First-principles data

## Zr3TiPt4Si4 (Pm), Ni_Pt (site 4 of 4), 1 in 8
PBEsol results
remark: doubtful: the average over energy may be far from the value at the Fermi level itself, and can even change the other way
density of states within about 0.4 eV of the Fermi energy: 0.357 states/eV per atom

## Mo2Fe (Fmmm)
PBE results
unit-cell parameter a: 3.145 Å
b: 4.278 Å
c lattice constant: 12.90 Å
crystallographic density D_x: 9.480 g/cm³
mean nearest-neighbour (NN) spacing: 2.611 Å
shortest nearest-neighbor distance: 2.611 Å

## HgZnSeTe (P3m1)
PBEsol results
remark: without LO-TO splitting
maximum zone-center phonon frequency (no LO-TO splitting): 206 1/cm

## rutile ZnF2 (P42/mnm)
HSE06@PBE results
computed widest DOS gap near the Fermi level E_F: 6.070 eV
computed energy gap between occupied and unoccupied states: 6.070 eV
experiment: band gap = 7.0 eV

## ordered PbSe0.125Te0.875 (C2/m), Sb_Pb (site 2 of 4), 12.5% Sb
PBE results
unit-cell parameter a: 29.73 Å
b: 4.594 Å
c lattice constant: 8.061 Å
avg. dopant–NN distance (6 neighbors): 3.158 Å
volumetric strain based on volume per atom: -1.028 %

## CdMnCl4 (C2/m)
rev-vdW-DF2 results
remark: doubtful
electron band mass: 2.08 m0

## ordered InP0.5Sb0.5 (P3m1)
PBE results
unit-cell parameter a: 4.436 Å
c lattice constant: 7.325 Å

## Si2CGe (P-4m2), neutral Si_C, 32-atom cell, from the pure elements
PBEsol results
formation energy: -0.5 eV

## MoCoNiCu (I-4m2), (100) surface, 3.6 Å film
PBE results
E_vac − E_F: 4.5 eV

## Bi2InSbTe6 (Pm), sheet, 2 layers
PBE+D3(BJ) results
cleavage energy: 0.5 J m⁻²

## silver sesquioxide(010) (Fdd2), 12.9 Å film
r2SCAN results
ionization energy: 6.8 eV

## ordered Hg0.5Zn0.5Se(10-10) (P6_3mc), 3.6 Å film
PBEsol results
mean nearest-neighbour (NN) spacing: 2.425 Å
extent of the slab's atomic coordinates along the surface normal: 2.678 Å
shortest nearest-neighbor distance: 2.369 Å

## anatase TiO2 (I41/amd), (110) surface, 5.4 Å film
PBE results
surface energy σ: 0.9 J m⁻²
experiment: TiO2 (anatase, I41/amd): mean surface energy = 0.74 J/m² (anhydrous surface)

## ordered Mg0.25Zn0.75O(010) (Amm2), 7.8 Å film
rigid-ion Morse (force field) results
surface energy σ: 2.9 J m⁻²

## ZrCoNiSi2 (I-4m2), Ta_Zr, 1 in 5
r2SCAN results
remark: doubtful
net magnetic moment of the simulation cell (spin only): 5.67 μB

## rock salt lithium chloride(001), 7.7 Å film
PBEsol results
ionization energy: 7.0 eV